First-principles data

- LaScO3(100) deposited on Pb2ZrTiO6(100) [perovskite (110)]: r2SCAN+rVV10 work per unit area to separate the interface into two free surfaces 2.58 J m-2, interface dipole potential step ΔV 0.70 eV
- P63/m AcBr3(10-10) on F-43m InSb(111)A: r2SCAN+rVV10 work per unit area to separate the interface into two free surfaces 0.21 J m-2, minimum distance across the interface d_min 3.46 Å, interface dipole potential step ΔV 0.32 eV
- Cd(0001)/TiO2(110) (rutile type) interface: r2SCAN+rVV10 (remark: this method failed a lab check: a work of adhesion's change between two substrates) reversible work per unit area to separate the interface into two free surfaces 0.59 J m-2, adhesion energy Wad (capped at twice the metal's surface energy) 0.59 J m-2, contact angle 73 °
- Al(111) on Si3N4(10−10) (α-silicon nitride structure): r2SCAN+rVV10 (remark: this method failed its lab check) reversible work per unit area to separate the interface into two free surfaces 2.05 J m-2, adhesion energy Wad (capped at twice the metal's surface energy) 2.05 J m-2, contact angle 30 °